Calculated properties

- 3-atom Mo cluster on bare NiSi(010), in the setting Pnma, whose b is the shortest axis, lowest form found, including any reaction with the surface: RPBE (remark: the same calculation in r2SCAN+rVV10 missed its lab check; may include a change of the surface itself; it reacts with the surface, and a lower structure may well be missing; the thin slab distorts; the surface is metastable, as it has a lower form) binding energy per atom against isolated adatoms (positive if bound) 0.44 eV, energy per atom relative to the bulk metal 0.24 eV, binding energy per atom against free atoms (positive if bound) 5.41 eV
- gas-phase reaction SeMe(OEt) → SeMe + OEt: ωB97M-V//PBE0-D3(BJ) (remark: not checked against measurements) bond dissociation enthalpy at 298 K 214.2 kJ/mol, Gibbs energy of reaction at 298 K and 1 bar 164 kJ/mol, Gibbs energy of reaction at 500 K and 1 bar 129 kJ/mol, Gibbs energy of reaction at 700 K and 1 bar 93 kJ/mol
- amorphous multicomponent oxide with In, Ga and Zn cations in a mole ratio of 5:1:3, O atom (bonded to 2 In and 1 Ga; to 2 In, 1 Ga and 1 Zn without the defect; 3.02 Å from the defect) at interstitial H (charge +1; as a hydroxyl; nearest metals Zn at 2.6 Å, In at 2.8 Å, Zn at 2.8 Å, In at 2.9 Å and Ga at 3.0 Å): LAK on r²SCAN geometries (remark: such values missed their lab check; a learned potential made the glass; includes a lasting rearrangement of the glass) quadrupole coupling C_Q of ¹⁷O 2.94 MHz
- one Mo atom on free-standing monolayer 1H-WSe2 with a vacancy of one W and three of its Se neighbours (cut from the upper face): RPBE on r²SCAN+rVV10 geometries (remark: not checked against measurements; a trap on the path costs more to leave; leaving the opening costs more) barrier to pass through the sheet from where it lands (from above) 0.87 eV, barrier to pass through the sheet from where it lands (from below) 0.20 eV
- the reaction SiH(CH3)2* → SiHCH3* + CH3* on Ru(0001): RPBE//rev-vdW-DF2 activation barrier from the adsorbed reactant 0.45 eV
- amorphous multicomponent oxide with In, Ga and Zn cations in a mole ratio of 1:3:2, O atom (bonded to 2 In and 1 Zn; 2.97 Å from the defect) at an O vacancy (charge 0; the missing O was bonded to 2 Ga and 1 Zn; nearest metals Ga at 1.5 Å, Ga at 1.8 Å, Zn at 2.7 Å, Ga at 3.4 Å and Zn at 3.5 Å): DFT (r2SCAN) (remark: not checked against measurements; a learned potential made the glass; with the core hole its sign may differ) initial-state O 1s binding-energy shift (relative to its element's mean in the defect-free film) -0.39 eV, initial-state O 1s binding-energy shift (relative to the same atom without the defect) 0.37 eV
- SiGe (F-43m) with Sn replacing 1.56% of the Si atoms (3.7×10²⁰ cm⁻³), ordered alloy, periodic array of neutral dopants, at the undoped r2SCAN lattice, no spin-orbit coupling: TASK on r²SCAN geometries (remark: not checked against measurements) number of free carriers per dopant in the host's bands 0.00
- HfCl4 on α-cristobalite SiO2(101) with 4.9 OCH3/nm², coverage 0.61 per nm², intact: CCSD(T)-corrected RPA+rSE//r²SCAN+rVV10 (remark: not checked against measurements; distant slab atoms move, so it may depend on the cell's size) adsorption energy (negative if bound) -1.10 eV
- first transition state in the aqueous cleavage of the Si-N bond of Si(OH)2F-NHSiH3 (a cluster model of silicon nitride) by water, 3 further explicit waters, in pure water, associative path; at this point: Si-O forms: B3LYP-D4/C-PCM Si-N distance (bond to the leaving group) 1.714 Å, magnitude of the imaginary frequency 115 cm-1, Si-O distance (forming bond) 2.288 Å, angle between the forming bond and the bond to the leaving group 83 degrees
- diffusion of subsurface H toward the Rh(111) surface, 1.8 H atoms/nm², from its most stable site up to 2.15 Å deep to that on the surface: rev-vdW-DF2 overall barrier (without zero-point energy) 0.03 eV, zero-point correction to the barrier 0.02 eV, rate prefactor (300 °C) 8.2e+12 s⁻¹
- indium zinc oxide (amorphous, 1 In per 3 Zn), In atom (bonded to 6 O at 2.10 to 2.63 Å), defect-free, quenched sample 3: DFT (r2SCAN) (remark: such values missed their lab check, which had only other elements; a learned potential made the glass) quadrupole coupling C_Q of ¹¹⁵In 235 MHz, field-gradient asymmetry η 0.70
- O vacancy near the interface of HfO2 on SiO2 on Si(001), 2.2 Å into the amorphous SiO2 from interface 1, the upper (001) face of Si against SiO2, at a site bonded to 2 Si: TASK (remark: one site in one model; not converged with the cell's size; the same calculation in HSE06 missed its lab check) effective correlation energy U (charge +1) 0.66 eV
- wurtzite AlN with 33.3% In on the cation sublattice, (0001) film at -2% biaxial strain, one quasi-random Al32In16N48 cell, uniform polarization reversal through the layered hexagonal structure: r²SCAN+rVV10 (remark: this method missed its lab check; real films switch at far lower fields) intrinsic coercive field from the path's steepest slope (forward) 54.4 MV/cm, intrinsic coercive field from the path's steepest slope (backward) 55.4 MV/cm
- Cl on Se's site in free-standing monolayer 1T-HfSe2: rev-vdW-DF2 (remark: a shallow level, mostly set by the cell's size; depends on the cell's size; such values missed their lab check) transition level above valence band (+1/0) 0.38 eV, transition level below conduction band (+1/0) 0.19 eV, transition level relative to the vacuum level (+1/0) -5.31 eV
- 4H-silicon carbide, substitutional As impurity at the Si site paired with O at an interstitial site (As_{Si}–O_{i}), in its lowest form at each charge: DD-r²SCAN (remark: not checked against measurements) relaxation volume (charge +1, Fermi level at the valence band top) 11.8 Å³, relaxation volume (charge +1, Fermi level at the conduction band bottom) 12.3 Å³, slope of the formation energy with tensile biaxial strain in the (001) plane (charge +1, Fermi level at the valence band top) -133 meV/%, slope of the formation energy with tensile strain under uniaxial stress along [100] (charge +1, Fermi level at the valence band top, minimum over orientations) -70 meV/%, slope of the formation energy with tensile strain under uniaxial stress along [100] (charge +1, Fermi level at the valence band top, maximum over orientations) -20 meV/%
- the reaction Ni(Me-amd)2* → Ni(Me-amd)* + Me-amd* on Ni-terminated δ-Ni2Si(100) (axes b < a < c) precovered with 6.4 CH3 per nm², 1.57 nm² cell, Me-amd: N,N'-dimethylacetamidinate: optB88-vdW//rev-vdW-DF2 (remark: the same calculation in rev-vdW-DF2 missed its lab check on clean surfaces' barriers; the surface itself rearranges; the layer rearranges into a higher form than its reference, and a lower one may exist; the barrier may be too high, as the path starts above the reactants' lowest state; the saddle has no imaginary mode on a rigid slab; DFT didn't follow the whole path; the saddle is mainly another motion than the bond's breaking) activation barrier from the adsorbed reactant 0.85 eV
- wurtzite AlN with 4.17% Lu on the cation sublattice, stress-free, one quasi-random Al46Lu2N48 cell: DFT (r2SCAN) (remark: not checked against measurements) lattice constant a 3.132 Å, lattice constant c 5.003 Å
- clean Si(001)-(2×1), reaction SiH2Cl2(g) → SiHCl2* + H* (dissociative adsorption; SiHCl2 goes to the As atom and H to the Si atom) at the two atoms of one dimer (bare Si and bare As), 2.36 nm² cell: r²SCAN+rVV10 length of the new Si-As bond in the product 2.36 Å, length of the new H-Si bond in the product 1.49 Å
- wurtzite GaN co-doped with Be (12.5% of cation sites) and Hf (12.5% of cation sites), stress-free, one quasi-random Ga36Be6Hf6N48 cell, single domain: DFT (r2SCAN) (remark: not checked against measurements) elastic constant C11 320 GPa, elastic constant C12 132 GPa, elastic constant C13 117 GPa, elastic constant C33 291 GPa, elastic constant C44 90 GPa
- (Gd, Ta) co-doped monoclinic HfO2 (P21/c) with 12.5% Gd and 12.5% Ta on the cation sites, stress-free, one quasi-random Hf24Gd4Ta4O64 cell: r²SCAN+rVV10 (remark: not checked against measurements) mean optical permittivity 4.69
- amorphous Ga-Zn oxide (Ga:Zn = 1:1), O atom (bonded to 2 Ga and 1 Zn; 3.32 Å from the defect) at an O vacancy (charge 0; the missing O was bonded to 1 Ga and 3 Zn; nearest metals Zn at 1.5 Å, Ga at 1.7 Å, Zn at 1.8 Å, Zn at 2.5 Å and Ga at 3.3 Å): DFT (r2SCAN) (remark: such values missed their lab check; a learned potential made the glass; the sign means little, as η is near 1) quadrupole coupling C_Q of ¹⁷O 4.65 MHz, field-gradient asymmetry η 0.99
- gas-phase reaction IrCl4⁻ → IrCl3⁻ + Cl: ωB97M-V//ωB97X-D3(BJ) (remark: not checked against measurements; a ground state's spin is unsure) dissociation energy at 0 K 3.36 eV
- the gas-phase dissociative ionization e⁻ + GeH2FCl → GeHFCl⁺ + H + 2 e⁻: CCSD(T)//ωB97X-D3(BJ) (remark: not checked against measurements) thermochemical threshold energy at 0 K 12.02 eV
- hydrolysis of the Si–N bond in the silicon nitride cluster model SiF3-NHSiH3 by water in aqueous solution, 3 further explicit waters, in pure water, associative path: LC-ωPBE-D3(BJ)/SMD//B3LYP-D4 (remark: this method missed its lab check) Gibbs energy of the reactant complex relative to the separated reactants (25 °C) 18.8 kJ/mol, Gibbs energy of the first transition state relative to the separated reactants (Si-O forms, 25 °C) 29.0 kJ/mol, Gibbs energy of the first intermediate relative to the separated reactants (adduct, 25 °C) 1.1 kJ/mol, Gibbs energy of the second intermediate relative to the separated reactants (adduct, 25 °C) 10.0 kJ/mol, Gibbs energy of the third transition state relative to the separated reactants (H transfer, 25 °C) 7.9 kJ/mol, Gibbs energy of the third intermediate relative to the separated reactants (adduct, 25 °C) -20.5 kJ/mol
- Al(CH3CH(CH2)CH3)* → Al* + CH3CH(CH2)CH3* on Al-terminated RuAl(100): RPBE//rev-vdW-DF2 (remark: this method puts whole depositions too far uphill) reaction energy (each species adsorbed separately) -0.33 eV
- amorphous InGaZnO4, O atom (neighbours Zn at 1.96 Å (which has 4 O), Ga at 2.03 Å (5 O), In at 2.13 Å (5 O), In at 2.29 Å (6 O); 2.71 Å from the defect) at an O vacancy (charge +2; the missing O was bonded to 1 In, 1 Ga and 2 Zn; nearest metals Zn at 2.2 Å, Zn at 2.4 Å, In at 2.4 Å, Ga at 3.0 Å and In at 3.6 Å), 1 eV broadening, energy scale calibrated to ZnO's measured peak: r²SCAN with half a core hole (remark: such values missed their lab check; a learned potential made the glass; includes a lasting rearrangement of the glass) onset of the O K-edge absorption (where the cross-section reaches 0.25 Mb) 531.09 eV, centroid of the O K-edge absorption (over 528 to 548 eV) 538.71 eV, peak energy of the O K-edge absorption (1st of 3 peaks) 534.3 eV, peak energy of the O K-edge absorption (2nd of 3 peaks) 538.1 eV, peak energy of the O K-edge absorption (3rd of 3 peaks) 541.7 eV
- LaCuSi (P63/mmc), r2SCAN structure: HSE06 + Boltzmann transport with a constant mean free path (remark: the same calculation in r2SCAN missed its lab check; the mean Hall coefficient's sign depends on the scattering that is assumed; so anisotropic that a polycrystal's value can lie far from the mean) ordinary weak-field Hall coefficient at 295 K (negative if electron-like) (field along a) -16.9 ×10⁻¹⁰ m³/C, ordinary weak-field Hall coefficient at 295 K (negative if electron-like) (field along c) -9.04 ×10⁻¹⁰ m³/C, ordinary weak-field Hall coefficient at 295 K (negative if electron-like) (averaged over directions) -14.3 ×10⁻¹⁰ m³/C
- amorphous indium zinc oxide (1:2 In:Zn) with one O replaced by N, at an O site originally bonded to Zn at 1.95 Å, Zn at 2.03 Å, In at 2.12 Å, In at 2.51 Å: HSE06 (relaxed in HSE06) (remark: a learned potential made the glass; not checked against measurements, and a related check on crystals missed; one site in one model) transition level below conduction band (0/-1) 0.44 eV, transition level above valence band (0/-1) 1.83 eV
- zinc blende AlN co-doped with 16.7% Ca and 16.7% Hf on the cation sites, stress-free, one quasi-random Al32Ca8Hf8N48 cell: DFT (LDA) (remark: not checked against measurements) lattice constant a 4.561 Å
- reaction Ru(Me-amd)2(CO)2(g) + SiH4(g) → RuSi(s) + 2 CH3NCCH2(g) + 2 HCN(g) + 2 CO(g) + 5 H2(g), Me-amd: N,N'-dimethylacetamidinate: ωB97M(2) with measured sublimation enthalpies and rev-vdW-DF2's formation energy of the solid (remark: the same calculation in ωB97M-V missed its lab check) reaction enthalpy at 298 K 6.15 eV
- zinc-blende aluminum arsenide (F-43m), substitutional O impurity at the As site paired with a substitutional Si impurity at the Al site (OAs–SiAl), charge +1, C3v symmetry, atom: the defect's O, with 3 Al as neighbours: DFT (r2SCAN) single-atom (Einstein) wavenumber (stiffest axis, with all other atoms held) 433 cm-1, single-atom (Einstein) wavenumber (middle axis, with all other atoms held) 432 cm-1, single-atom (Einstein) wavenumber (softest axis, with all other atoms held) 310 cm-1
- diamond cubic silicon (Fd-3m), substitutional F dopant (FSi): r²SCAN with HSE06 band edges highest stable charge 1 e, lowest stable charge -1 e